Simulation summary

When an In atom (neighbours O at 2.02, 2.07, 2.14, 2.18 and 2.28 Å; nearest metal Zn at 3.03 Å; 2.74 Å from the defect) at an O vacancy holding one H (charge 0; as H on metal; the missing O was bonded to 2 In and 1 Ga; nearest metals Ga at 2.1 Å, Ga at 2.3 Å, In at 2.5 Å, In at 2.7 Å and In at 3.4 Å) in amorphous InGaZnO4 is calculated with LAK on r2SCAN geometries (remark: a learned potential made the glass; it may ionize in a larger cell; this form is never the stable one in HSE06), the s-channel spin population in the atom's projector augmented-wave sphere is 0.007 electrons, the p-projected spin density integrated over the atomic PAW sphere is 0.003 electrons and the atomic d spin population ρ_d within the PAW radius is 0.001 electrons.